We ran DFT (r2SCAN) on Sc2RuIn [P4/mmm] (remark: doubtful) and found that its average vF is 6.038 10⁵ m/s.

We ran MS2 on the Ge_As (q = 0) defect in Sc10Ge3As3 [P-62m, hexagonal] (relative to the pure elements, supercell of 32 atoms) (remark: doubtful: it includes the strain energy of another functional's geometry) and found that its defect formation energy is 0.70 eV.